DFT results

With r2SCAN+rVV10, we obtain for AlInN₂ (100) [wurtzite (11-20)]/PbS (110) a separation work of 1.00 J m⁻², a shortest distance across the interface of 2.32 Å and an interface dipole barrier of 0.03 eV.
With r2SCAN+rVV10, we obtain for ZnSiN₂ (010)/InNbO₄ (010) a separation work of 2.48 J m⁻², a shortest distance across the interface of 1.68 Å and an interface dipole barrier of 0.12 eV.
With r2SCAN+rVV10, we obtain for CuAlSe₂ (101)/Er₂O₂Se (0001) a separation work of 0.68 J m⁻², a shortest distance across the interface of 1.75 Å and an interface dipole barrier of 1.27 eV.
Calculations on Mo on AlSb(001) with DFT-r2SCAN yield an energy per unit interface area of 1.02 J m⁻².